First-principles data

## MgIrP [P-62m]
r²SCAN results
nearest neighbours (Ir–P): 2.44 Å
nearest neighbours (Mg–P): 2.65 Å

## NaZnCrF6 [P-31c]
r2SCAN+U results
quadrupole coupling size (Zn): 6.60 MHz
highest NQR line (Zn): 1.98 MHz
field gradient Vzz (Cr): 0.66 ×10²¹ V/m²
field gradient's asymmetry (Cr): 0.00
quadrupole coupling size (Cr): 2.39 MHz
highest NQR line (Cr): 1.19 MHz

## RaAl2S4 [Cccm]
r2SCAN+rVV10 results
mean Bader basin volume (Ra): 31.2 Å³
mean Bader basin volume (Al): 5.1 Å³
mean Bader basin volume (S): 35.1 Å³

## Rb2Cd2PoO6 [C2/m]
r²SCAN results
mean Bader basin volume (Rb): 24.5 Å³
mean Bader basin volume (Cd): 15.2 Å³
mean Bader basin volume (Po): 12.1 Å³
mean Bader basin volume (O): 15.6 Å³

## C12H14N2OS [P-1]
r2SCAN+rVV10 results
calculated least direct gap: 3.36 eV

## C6H14Mn2N2O10P2 [P2_1/c]
r2SCAN+rVV10 results
energy of formation: -0.97 eV/atom

## CaBeAsH [R-3m]
r²SCAN results
energy of formation: -0.81 eV/atom

## LiCaAlH6 [P-31c]
r²SCAN results
energy above hull: 10 meV/atom
cohesive energy: 2.75 eV/atom
density: 1.43 g/cm³

## CaCuP4O12 [C2/c]
HSE results
sizes of the largest moments within atomic spheres (Cu): 0.82 μB

## HfTa2Fe9 [R-3m]
r²SCAN results
mean Bader basin volume (Hf): 14.1 Å³
mean Bader basin volume (Ta): 15.5 Å³
mean Bader basin volume (Fe): 12.9 Å³

## CaScPt2Al [I-4m2]
r²SCAN results
unscreened plasma energy of free electrons: 4.13 eV
lowest plasmon: 12.97 eV
plasmonic quality −ε1/ε2 at 633 nm: 0.06
sunlight absorbed by an opaque piece: 46 %
daylight through a 10 nm film: 40 %
width of hyperbolic range: 0.00 eV

## K4Ta2O7 [C2/m]
r2SCAN shifted to the HSE06 gap results
refractive index at long wavelengths: 1.67
electronic permittivity: 2.77
refractive index at 589 nm: 1.69
birefringence at long wavelengths: 0.070
birefringence at 589 nm: 0.073
Abbe number: 43

## RbAgMgS2 [Cmme]
r2SCAN+rVV10 results
distance to the next valence band: 0.68 eV

## K2Y2US6 [C2/m]
r2SCAN+rVV10 shifted to the HSE06 gap results
refractive index at long wavelengths: 2.06
electronic permittivity: 4.25
refractive index at 589 nm: 2.13
birefringence at long wavelengths: 0.151
birefringence at 589 nm: 0.183
Abbe number: 18

## Co2Ni3Rh [C2/m]
r2SCAN+SOC results
magnetic anisotropy constant: 0.50 MJ/m³
magnetic anisotropy energy: 0.043 meV per magnetic atom
magnetic anisotropy field: 1.0 T
magnetic hardness parameter: 0.65
bound on the energy product: 297 kJ/m³
spin magnetisation: 1.22 T

## LaPt2CuZn [I-4m2]
r²SCAN results
width of hyperbolic range: 0.00 eV
mean interband ε2 from 800 to 2500 nm: 38

## MoGa12Al6 [R-3]
r²SCAN results
colour CIELAB (L*): 87
colour CIELAB (a*): 1
colour CIELAB (b*): 0.00
colour CIELAB (C*): 1

## YPdIn2 [Cmcm]
r²SCAN results
field gradient Vzz (In): 7.81 ×10²¹ V/m²
field gradient's asymmetry (In): 0.06
quadrupole coupling size (In): 146 MHz
highest NQR line (In): 24.3 MHz

## Sr2PdAu3Ge4 [P-4m2]
r²SCAN results
calculated band gap: 0.00 eV

## YPd5Ga2 [I4/mmm]
r²SCAN results
electrons per atom (filled shells, Ga 4p): 2.2
band centre from the Fermi level (filled shells, Ga 4p): -4.21 eV

## C12H8O4 [P-1]
r2SCAN+rVV10 results
nearest neighbours (H–O): 1.01 Å
nearest neighbours (C–H): 1.08 Å
nearest neighbours (C–O): 1.23 Å
nearest neighbours (C–C): 1.37 Å

## BiNbO4 (bismuth niobate) [I4_1/a]
r²SCAN results
distance to the next valence band: 0.00 eV

## Pt2AgZn3 [P4/mmm]
r²SCAN results
volume: 14.7 Å³/atom

## Hf2ZrRh [P4/mmm]
r²SCAN results
nearest neighbours (Hf–Rh): 2.82 Å
nearest neighbours (Hf–Zr): 3.11 Å